At the r²SCAN level, SnAg2ZnS4 [I222, orthorhombic] shows a harmonic mean of the directional hole effective masses of 0.520 m_e.

At the GGA-PBEsol level, PtUSb [P63/mmc, hexagonal] (remark: doubtful: this method may have relaxed the cell to another structure than the given one) shows a cell volume per atom of 19.8 Å³ per atom.

According to GGA-PBEsol, AuCuBa2As2 [C2/m, monoclinic] ([010], [100] shear strain component = +2.25%) has a density of electronic states g(E) within roughly 0.4 eV on either side of the Fermi level of 0.187 states/eV per atom, a strain energy per atom of 1.398 meV/atom and a shear stress τ of 0.780 GPa.

At the r²SCAN level, CuPt12Ti3 [P4/mmm, tetragonal] (with the lattice vectors of Mn3Pt12Cu) shows an average distance from each atom to its closest neighbor of 2.722 Å and a ⟨d⟩ from the Ti site to its 12 NNs of 2.756 Å.